Calculated properties

rev-vdW-DF2//r2SCAN+rVV10 gives the reaction MoOCl4* + H2 → MoHCl4(OH)* on amorphous MoO3 with 4.1 OH per nm² (a model of molybdenum's native oxide), carrying the product of O-H* + MoCl5 → O-MoCl4* + HCl (with that O pulled off the surface) (1.46 nm² supercell) (remark: not checked against measurements; one patch of a glass that a learned potential made; the precursor's own reaction is doubtful) a reaction energy to the adsorbed products, relative to the separated reactants of 0.92 eV. HSE06-D3(BJ)//r2SCAN+rVV10 gives the reaction Ru(C5H5)Et(CO)* + H2 → RuHEt(CO)* + CpH on AlN(0001), with NH2 on three in four of the top Al atoms and NH3 on the rest, carrying the product of RuCpEt(CO)2 → Ru(C5H5)Et(CO)* + CO (1.00 nm² supercell) (remark: not checked against measurements; other bonds change too; the polar slab has an unscreened field; the precursor's own reaction is doubtful) a reaction energy to the adsorbed products, relative to the separated reactants of 0.32 eV and a byproduct desorption energy, E_des of 0.78 eV. HSE06-D3(BJ)//r2SCAN+rVV10 gives the reaction [C6H6N]H* + Ru(EtCp)2 → [C6H6N]Ru(EtCp)* + EtCpH (Ru(EtCp)2 = bis(ethylcyclopentadienyl)ruthenium) at a full inhibitor layer of aniline (bound by aniline → aniline*; 0.9 per nm²) on a-Al2O3 with 7.2 F/nm² (1.11 nm² supercell) (remark: not checked against measurements; an unconfirmed saddle; one patch of a glass that a learned potential made; the slab has a lower form) an apparent barrier (transition state vs. separated reactants) of 1.21 eV and an energy barrier with respect to the adsorbed state of 2.20 eV. transition-state theory on optB88-vdW//r2SCAN+rVV10 gives the reaction [C6H5O3P]H* + HfCl4 → [C6H5O3P]HfCl3* + HCl at a full inhibitor layer of phenylphosphonic acid (bound by PhPO3H2 → PC6H6O3* + ½ H2; 2.0 per nm²) on bare W(110) surface (1.48 nm² surface unit cell, gas-phase pressure of 10 Pa) (remark: not checked against measurements; with estimated vibrations) a log10 of the net rate per site in s⁻¹ at 150 °C, ignoring competing reactions of 4.1, a log10 of the net rate per site in s⁻¹ at 250 °C, ignoring competing reactions of 4.0 and a log10 of the net rate per site in s⁻¹ at 350 °C, ignoring competing reactions of 3.7. transition-state theory on optB88-vdW//r2SCAN+rVV10 predicts that (1,3-cyclohexadiene)(methylcyclopentadienyl)iridium adsorbed on amorphous SiO2 surface bearing 4.1 OH groups per nm² (1.45 nm² surface unit cell, gas-phase pressure of 10 Pa) (remark: not checked against measurements; one patch of a glass that a learned potential made; the slab has a lower form) has a log10(θ) at adsorption-desorption equilibrium for the intact molecule, 250 °C, reactions ignored of -2.6. transition-state theory on r2SCAN+rVV10 gives the reaction HfCp(NMe2)3 → C11H22HfN3* + H* (by C-H scission; HfCp(NMe2)3 = (cyclopentadienyl)tris(dimethylamido)hafnium) at a full inhibitor layer of thiophene (bound by thiophene → C4H3S* + ½ H2; 4.7 per nm²) on bare Cu(111) surface (1.48 nm² surface unit cell, gas-phase pressure of 10 Pa) (remark: not checked against measurements; a product has no bond to the surface, and might desorb; assumes that the H is carried off; with estimated vibrations) a log10 of the net rate per site in s⁻¹ at 150 °C, ignoring competing reactions of -17.9, a log10 of the net rate per site in s⁻¹ at 250 °C, ignoring competing reactions of -15.0 and a log10 of the net rate per site in s⁻¹ at 350 °C, ignoring competing reactions of -13.0. transition-state theory on r2SCAN+rVV10 gives the reaction [C4H9S]* + HfCl4 → Cl* + [C4H9S]HfCl3 at a full inhibitor layer of butanethiol (bound by BuSH → C4H9S* + ½ H2; 5.7 per nm²) on 0.25 ML O(hcp)/Ru(0001) in the (2×2) phase (1.76 nm² surface unit cell, gas-phase pressure of 10 Pa) (remark: not checked against measurements; from a constrained structure, not a true saddle; the top may be a constrained point on the way into the layer; with estimated vibrations) a log10 of the net rate per site in s⁻¹ at 150 °C, ignoring competing reactions of -23.8, a log10 of the net rate per site in s⁻¹ at 250 °C, ignoring competing reactions of -19.4 and a log10 of the net rate per site in s⁻¹ at 350 °C, ignoring competing reactions of -16.3. r2SCAN+rVV10 predicts that the reaction O-[C3H9Si]* + MoO2Cl2 → O-MoOCl2(O[C3H9Si])* at a full inhibitor layer of (dimethylamino)trimethylsilane (bound by SiMe3(NMe2) + H* → SiC3H9* + C2H7N; 2.8 per nm²) on hydroxylated wurtzite ZnO(0001), with 5.6 bridging OH per nm² (1.44 nm² cell) (remark: not checked against measurements; other bonds change too; the polar slab has an unscreened field; the top may be a constrained point on the way into the layer) has an apparent barrier (transition state vs. separated reactants) of 0.66 eV.